Simulation summary

Compound	Space group	expt.	Theory	Remark	Energy of formation [eV per atom]
InGa3Se4Te2	Cm	-	r²SCAN	-	-0.57
BaAgCl₆	R3̄m	-	LDA	doubtful: it includes the strain energy of another functional's geometry	-1.25
Na₂Zn₂PAs	P6̄m2	-	PET-OMat-S (machine-learned potential)	-	-0.41
LiS8	C2/m	-	rVV10	-	-0.29
In₂Bi₂Se₅	P3̄m1	-	r²SCAN+D4	-	-0.48
BeMg₃Se₄	I4̄2m	-	r²SCAN	-	-1.30
Ag₄TiTeS₃	Cm	-	HSE	-	-0.54
PbAg₂Se₂	P3̄m1	-	LDA	doubtful: it includes the strain energy of another functional's geometry	-0.15
Sc₆CuP₂	P6̄2m	-	GGA-PBEsol	-	-0.75
BaAgZn₂Ga	Imm2	-	r²SCAN	-	-0.27
K₃RbTl₄S₄	P3m1	-	LDA	-	-0.80
LiZrIrSn	F4̄3m	-	r²SCAN+D3(BJ)	-	-0.89
Sr₂AlO₃H	I4mm	-	r²SCAN+rVV10	-	-2.72
Nb₃CN₂	P6̄2m	-	GGA-PBEsol	-	-1.00
ordered In₀.₆Al₀.₄N	I4̄m2	-	PET-OMat-S (machine-learned potential)	-	-0.49
Ti₃C₂	P3̄m1	-	vdW-DF3-opt2	-	-0.83
ordered Mg₀.₂₅Zn₀.₇₅O	P4̄m2	-	BLYP	-	-1.86
NiAuSn4	P4/mmm	-	LDA	-	-0.17
ordered SnSe₀.₅Te₀.₅	Pmm2	-	r²SCAN	-	-0.31
Y₂O₃	R3̄c	Y2O3 (Ia-3): formation enthalpy -1906.7 kJ/mol	GGA-PBEsol	-	-3.65
Ag₂InAlSeS₃	P1	-	r²SCAN	-	-0.73
IrNi2InB	P4/mmm	-	PET-OMat-S (machine-learned potential)	-	-0.20
Hf₃Co₆Al₂In	Immm	-	HSE	doubtful	-0.51
ZrSi₃C₄	P4̄m2	-	r²SCAN	-	-0.17